First-principles data

formula & space group & case & method & remark & result \\
\hline
Sn-O bond scission in Sn(OH)$_3$-OSi(OH)$_3$ (Sn silicate cluster model) by aqueous HF in the presence of H$_3$O⁺ & - & explicit solvation by 3 extra waters, 1 molar etchant in preassociated form, bond from metal to entering group formed first & ωB97M-V/C-PCM//B3LYP-D4 & this method missed its lab check; includes the metal's uptake of water; the metal may hold too few waters; forms with a further bridge, which can be much lower, were left out & Gibbs energy of the third transition state relative to the separated reactants (Sn-O breaks, 25 °C) -46.8 kJ/mol \\
gas-phase protolysis Ru(acac)2(CO)2 + CH3CH(CH3)OH → Ru(CH3CH(CH3)O)(acac)(CO)2 + Hacac & - & Hacac: acetylacetone (enol), acac: acetylacetonate & ωB97X-D3(BJ) & - & reaction entropy at 298 K and 1 bar 18.4 J/(mol K); zero-point contribution to the reaction enthalpy -2.3 kJ/mol \\
Sn(OH)$_3$-OSn(OH)$_3$ + H2C2O4 Sn-O bond-cleavage step in water, on a cluster model of SnO$_2$ & - & explicit solvation by 3 further H2O, 1 mol dm⁻³ etchant, mechanism in which the metal first coordinates the new ligand & PBE0-D3(BJ)/SMD//B3LYP-D4 & this method missed its lab check; includes the metal's uptake of water; the metal may hold too few waters; forms with a further bridge, which can be much lower, were left out & Gibbs energy of the reactant complex relative to the separated reactants (25 °C) -67.5 kJ/mol; Gibbs energy of the first transition state relative to the separated reactants (Sn-O forms, 25 °C) -66.9 kJ/mol; Gibbs energy of the first intermediate relative to the separated reactants (with the bond whole and a new group other than water on the metal, 25 °C) -90.1 kJ/mol; Gibbs energy of the second transition state relative to the separated reactants (Sn-O forms, 25 °C) -62.7 kJ/mol; Gibbs energy of the second intermediate relative to the separated reactants (with the bond whole and a new group other than water on the metal, 25 °C) -137.9 kJ/mol; Gibbs energy of the product complex relative to the separated reactants (25 °C) -109.4 kJ/mol \\
Ru(tmm)(CO)$_3$* → Ru(CO)$_3$* + tmm* on the Ru(10$\bar{1}$5) surface precovered to 11.8 H nm⁻² & - & 1.69 nm² cell, tmm: trimethylenemethane & RPBE//rev-vdW-DF2 & the clean surface's value is doubtful & energy of the transition state less that on the clean surface, both relative to the gas 2.54 eV \\
the reaction CoH(PF3)4* → CoH(PF3)3* + PF3* on Co/Si-terminated CoSi(100) precovered with 15.4 Si per nm² & - & 1.56 nm² cell & harmonic transition-state theory on rev-vdW-DF2 & this method missed its lab check on clean surfaces' barriers; the layer is metastable; a lower path, on which other bonds change too, may exist & log10 of the forward rate constant in s⁻¹ (200 °C) -1.8; log10 of the forward rate constant in s⁻¹ (300 °C) 0.9; log10 of the forward rate constant in s⁻¹ (400 °C) 2.8; log10 of the backward rate constant in s⁻¹ (300 °C, per site at unit coverages) -5.5; log10 of the reaction probability per collision from the gas (300 °C) -11.1 \\
α-cristobalite SiO$_2$(101) with a single-silanol density of 4.9 nm⁻² & - & band of the antisymmetric deformation of CH3 bonded to Si (6 modes per cell) at the reacting site before the step O-SiMe3* + ZnEt2 → O-ZnEt* + SiMe3Et (earlier: SiMe3(NMe2) binds at O-H and loses NMe2 as HNMe2), in-plane cell area of 1.6 nm² & r²SCAN+rVV10 & not checked against measurements & infrared intensity (per cell, field normal to the surface) 9.0 km/mol \\
acetic acid attack in water that cleaves the Si–O bond of a SiF$_3$-OSiH$_3$ cluster used to model SiO$_2$ & - & plus 3 explicit H2O, etchant conc. 1 M, proceeding associatively & ωB97M-V/SMD//B3LYP-D4 & this method missed its lab check & Gibbs energy of the reactant complex relative to the separated reactants (25 °C) 23.2 kJ/mol; Gibbs energy of the first transition state relative to the separated reactants (Si-O forms, 25 °C) 36.5 kJ/mol; Gibbs energy of the first intermediate relative to the separated reactants (adduct, 25 °C) 15.7 kJ/mol; Gibbs energy of the second transition state relative to the separated reactants (Si-O forms, 25 °C) 27.9 kJ/mol; Gibbs energy of the second intermediate relative to the separated reactants (adduct, 25 °C) 11.9 kJ/mol; Gibbs energy of the third transition state relative to the separated reactants (2 H transfers, 25 °C) 35.8 kJ/mol \\
amorphous In-Ga oxide (In:Ga = 1:1) & - & O atom (bonded to 3 Ga; to 1 In and 3 Ga without the defect; 1.82 Å from the defect) at an O vacancy (charge +2; the missing O was bonded to 2 In and 2 Ga; nearest metals Ga at 2.0 Å, Ga at 2.1 Å, In at 2.4 Å, In at 2.5 Å and Ga at 3.2 Å) & LAK on r²SCAN geometries & such values missed their lab check; a learned potential made the glass & quadrupole coupling C_Q of ¹⁷O -4.83 MHz \\
amorphous In-Ga-Zn oxide (In:Ga:Zn = 2:1:3) & - & O atom (bonded to 1 In, 1 Ga and 2 Zn; to 1 In, 1 Ga and 3 Zn without the defect; 3.08 Å from the defect) at interstitial H (charge -1; as a hydroxyl; nearest metals Zn at 2.5 Å, In at 2.7 Å, Zn at 2.7 Å, Zn at 2.8 Å and In at 3.1 Å) & DFT (r2SCAN) & not checked against measurements; a learned potential made the glass; metals trap two of the electrons, and in HSE06 such forms are almost never as stable as charge +1; includes a lasting rearrangement of the glass; without the cell's charged background, about 0.2 eV higher per unit of positive charge; with the core hole its sign may differ & initial-state O 1s binding-energy shift (relative to its element's mean in the defect-free film) 0.54 eV; initial-state O 1s binding-energy shift (relative to the same atom without the defect) 0.04 eV \\
the gas-phase protolysis SnCl4 + HN(CH3)2 → Sn(N(CH3)2)Cl3 + HCl & - & - & ωB97X-D3(BJ) & - & Sn-N distance (new bond in the first product) 1.98 Å; Sn-N Mayer bond order (new bond in the first product) 0.97; Hirshfeld charge on the Sn in the first product 0.58 e; H-Cl distance (new bond in the second product) 1.28 Å; H-Cl Mayer bond order (new bond in the second product) 0.99 \\
Al_Zr near the a-ZrO$_2$/a-Al$_2$O$_3$ interface & - & 4.7 Å into the amorphous ZrO2 from interface 1, at a site bonded to 6 O, Fermi level at the VBM of amorphous ZrO2, against fcc Al and hcp Zr & HISS & one site in one model; not converged with the cell's size; a hybrid's energy for a metal is a doubtful reference; not checked against measurements & formation energy (charge +1) 2.87 eV \\
cubic scandium trialuminide & #221 & freestanding 1.3 nm (110) film, 9 atomic layers thick, Al-terminated top and bottom, top side covered with 4.2 ordered N adatoms per nm², current in the [1$\bar{1}$0] direction at 300 K & RPBE on rescaled r²SCAN geometries & not checked against measurements & ballistic conductance per width 5.12 G₀/nm; ballistic conductance per cross-sectional area 0.302 ×10¹⁵ S/m²; ratio to the bulk's ballistic conductance per area 0.537; ratio to the bulk's conductivity (at the same constant relaxation time) 0.250; ratio to the clean film's ballistic conductance (along the same crystal direction) 0.706 \\
zinc-blende gallium(III) antimonide & #216 & Si–H defect pair (Si$_\text{Sb}$–H$_\text{i}$), charge-state-specific ground-state geometry & DD-r²SCAN & not checked against measurements & relaxation volume (charge 0) -2.5 Å³; slope of the formation energy with tensile biaxial strain in the (001) plane (charge 0) 10 meV/%; slope of the formation energy with tensile strain under uniaxial stress along [110] (charge 0, minimum over orientations) -5 meV/%; slope of the formation energy with tensile strain under uniaxial stress along [110] (charge 0, maximum over orientations) 14 meV/% \\
reaction Si2Cl6* → SiCl2SiCl3* + Cl* on Si-terminated IrSi(011) (axes b < a < c) precovered with 2.5 CH2CHCH2 per nm² & - & in-plane cell area 1.57 nm² & harmonic transition-state theory on RPBE//rev-vdW-DF2 & the barrier may be too high, as the path starts above the reactants' lowest state; may be too fast, as any rise to the separated fragments isn't counted & log10 of the reaction probability per collision from the gas (300 °C, if the layer doesn't block it) -24.6 \\
(111)-oriented germanium in which every top surface atom carries one H atom & - & etch step (*Ge)GeH(OH)2 + HF(g) → *GeH + GeHF(OH)2(g) (HF breaking the last Ge-Ge back bond), simulation cell of 1.25 nm² & r²SCAN+rVV10 & - & zero-point correction to the activation barrier (from the adsorbed state) -0.15 eV; zero-point correction to the transition-state energy (relative to the separated reactants) -0.05 eV; zero-point correction to the adsorption energy before reaction 0.1 eV; zero-point correction to the reaction energy (from the separated reactants to the separated products) -0.01 eV \\
Si-Cl acid hydrolysis of Si(SiH$_3$)$_3$-Cl with H$_3$O⁺ (halogen-etched Si cluster model, aqueous) & - & plus 4 explicit H2O, etchant conc. 1 M, proceeding associatively & PBE0-D3(BJ)/SMD//B3LYP-D4 & this method missed its lab check; in ωB97M-V/SMD it lies below a neighboring minimum, so is no barrier from that side; probably too high, as the hydronium must stay beside the bond & Gibbs energy of the first transition state relative to the separated reactants (Si-O forms, 25 °C) 45.7 kJ/mol \\
regular Si–O bond in the interfacial region of SiO$_2$ on Si(001) & - & 0.5 Å into the Si from interface 1, total charge 0, reaction: Si-O + H2 → Si-H + H-O & r²SCAN+rVV10 & one path at one site in one model; not checked against measurements & forward barrier 2.09 eV; reverse barrier 1.10 eV; reaction energy (final less initial state) 0.99 eV \\
orthorhombic antipolar Hf$_{0.25}$Zr$_{0.75}$O$_2$ (space group No. 61, Pbca) containing yttrium on 6.25% of its cation sites and charge-balancing oxygen vacancies on 1.56% of its O sites & - & relaxed lattice parameters and positions (zero stress), one Zr$_{23}$Hf$_7$Y$_2$O$_{63}$ SQS, no configurational averaging & r²SCAN+rVV10 & - & volume per cation site 33.84 Å³ \\
SiF$_3$-Si(SiH$_3$)$_2$GeH$_3$ as a SiGe cluster model, Si-Si bond oxidized by CH3CO3H(aq) & - & 3 more waters included explicitly, 1 mol dm⁻³ etchant, oxidation proceeds stepwise & B3LYP-D4/C-PCM & this method missed its lab check & Gibbs energy rise at 25 °C (between the two points that set ωB97M-V's barrier) 30.0 kJ/mol \\
β-phase Si$_3$N$_4$(0001) at coverages of 6.0 NH$_2$ nm⁻² and 6.0 NH nm⁻² & - & reaction N-H* + ZnMe2 → N-ZnMe* + CH4 (first ligand exchange), in-plane supercell area of 1.50 nm² & HSE06-D3(BJ)//r²SCAN+rVV10 with a CCSD(T) cluster correction & not checked against measurements & adsorption energy before reaction (negative if bound) -0.69 eV; reaction energy (from the separated reactants to the separated products) -0.93 eV; reaction energy (from the separated reactants to the adsorbed products, before desorption) -1.10 eV; desorption energy of the gaseous product 0.17 eV \\
bare NiSi(010), in the setting Pnma, whose b is the shortest axis & - & Cl atom (in Cl3Nb; bonded to Nb, and to Ni of the surface) of reacted NbCl5 (split into Cl3Nb (on Ni and Si), Cl (on Si) and Cl (on Ni and Si)), coverage 0.89 per nm² & RPBE ΔSCF on r²SCAN+rVV10 geometries & not checked against measurements; the thin slab distorts; the surface is metastable, as it has a lower form; other products may be lower & core-level Cl 2p3/2 binding-energy shift (relative to Cl bonded to Nb in gaseous NbCl5, a mean over 5 such atoms, after adding the adsorbate-free surface's work function) -2.87 eV \\
amorphous In-Ga-Zn oxide (In:Ga:Zn = 10:1:1) & - & O atom (neighbours In at 2.05 Å (which has 5 O), In at 2.10 Å (5 O), In at 2.11 Å (6 O)), defect-free, quenched sample 5, 1 eV broadening, energy scale calibrated to ZnO's measured peak & r²SCAN with a full core hole & such values missed their lab check; a learned potential made the glass & onset of the O K-edge absorption (where the cross-section reaches 0.25 Mb) 531.36 eV; centroid of the O K-edge absorption (over 528 to 548 eV) 537.99 eV; peak energy of the O K-edge absorption (1st of 3 peaks) 534.7 eV; peak energy of the O K-edge absorption (2nd of 3 peaks) 537.6 eV; peak energy of the O K-edge absorption (3rd of 3 peaks) 540.1 eV \\
zincite (zinc(II) oxide) & - & Re replacing Zn, charge +3, spin 1, about C3v symmetry, nucleus: O with 3 Zn at 1.98 to 1.99 Å and 1 Re at 2.10 Å, 2.1 Å from the atom with the most spin & r²SCAN on HSE06 geometries & - & quadrupole coupling eQVzz/h of ¹⁷O -1.10 MHz; net spin on the atom (in its Voronoi cell) 0.041 electrons \\
zinc-blende gallium(III) phosphide & - & Mg–vacancy defect pair (Mg$_\text{Ga}$–V$_\text{P}$), charge state 0 & DFT (r2SCAN) & such values missed their lab check, which had only other elements; one k-point can split like atoms by about 0.3 eV & initial-state P 2p binding-energy shift from the perfect crystal (mean over 2 atoms 4.0 Å from the defect's centre) 0.22 eV; initial-state Ga 2p binding-energy shift from the perfect crystal (mean over 2 atoms 4.1 Å from the defect's centre) -0.21 eV; initial-state P 2p binding-energy shift from the perfect crystal (mean over 2 atoms 4.6 Å from the defect's centre) 0.10 eV; initial-state P 2p binding-energy shift from the perfect crystal (one atom 4.7 Å from the defect's centre) 0.25 eV \\
formation of [Zr(C$_2$H$_3$O$_2$)(OH)(H$_2$O)$_5$]²⁺ from [Zr(OH)$_2$(H$_2$O)$_6$]²⁺ and C$_2$H$_4$O$_2$ with release of 2 H$_2$O in aqueous solution & - & ligand, in any protonation state: acetate & ωB97M-V/SMD//B3LYP-D4 with no outer waters & not checked against measurements, and ωB97M-V/SMD's mean absolute error on binding constants is 9.3 log units & log10 of the equilibrium constant at 25 °C 5.0; standard Gibbs energy of reaction at 25 °C -28.8 kJ/mol \\
the aqueous conversion of [Ru(SO4)(OH)(H2O)4]⁻ (octahedral, singlet, ligand bound by 1 sulfuryl O) to [Ru(SO4)(OH)(H2O)3]⁻ (octahedral, singlet, ligand bound by 2 sulfuryl O) & - & balanced by liquid water; ligand, in any protonation state: sulfate & PBE0-D3(BJ)/SMD//B3LYP-D4 with no outer waters & not checked against measurements & standard Gibbs energy change at 25 °C 21.4 kJ/mol \\
Si0.5Ge0.5(100)-(2×1), with one Cl on each dimer atom & - & etch step (*Ge)(*Si)SiCl2 + HCl(g) → (*Ge)SiCl3 + *SiH (HCl breaking the Si-Si back bond; once the site has reacted with 1 HCl), 1.22 nm² cell & rev-vdW-DF2//r²SCAN+rVV10 & not checked against measurements; includes the strain of a crowded layer; one random arrangement of the alloy; other bonds change too & reaction energy (from the separated reactants to the product) -0.68 eV \\
hydroxylated α-Al2O3(0001), with 15.3 bridging OH per nm² & - & C atom (bonded to 3 H and C) of intact adsorbed AlH3(NEtMe2), coverage 0.73 per nm² & r²SCAN on r²SCAN+rVV10 geometries & - & Bader charge of C (ground state) -0.02 e; Bader charge of C (with the core hole, counting its charge) -1.12 e; adsorbate's gain of Bader electrons with the core hole (which overstates the charge transfer) 0.06 \\
rutile stannic oxide & #136 & Re replacing Sn, μ$_{tot}$(q = +2) = 1 μB, μ$_{tot}$(q = +1) = 2 μB & DD-r²SCAN & - & mass-weighted displacement ΔQ between the charge states (+2/+1) 1.45 amu^½ Å; largest displacement of an atom between the charge states (+2/+1) 0.08 Å \\
a shorted capacitor of polar (Pca21) Hf0.5Zr0.5O2 (001) between Ta-ended TaN(111) electrodes & - & 8 cation planes thick, ordered alloy, rock-salt TaN strained to fit the film, abrupt single-domain model, polarization counted from cubic fluorite, with 1/2 H added for each outermost cation at its top interface, polarized toward the top interface & TASK on r²SCAN+rVV10 geometries & not checked against measurements; an electrode reconstructed & out-of-plane electric field in the film (negative if it opposes the polarization) -1.3 MV/cm \\
otherwise H-terminated Si(110) & - & band of the Si-H stretch of SiH bonded to three Si (2 modes per cell) at the reacting site after the step SiH2Cl2(g) → SiH2Cl* + Cl* (at two bonded surface atoms (bare Si and bare Si)), in-plane cell area of 1.3 nm² & r²SCAN+rVV10 & the product may have lower forms & harmonic wavenumber (as seen by a field normal to the surface) 2179 cm-1; harmonic wavenumber (as seen by a field parallel to the surface) 2173 cm-1 \\
gas-phase ion-pair formation e⁻ + AlMe2(iPr-amd) → AlMe(iPr-amd)⁺ + CH3⁻ + e⁻ & - & iPr-amd: N,N'-diisopropylacetamidinato & r²SCAN-D4//ωB97X-D3(BJ) & not checked against measurements & thermochemical threshold energy at 0 K 8.43 eV \\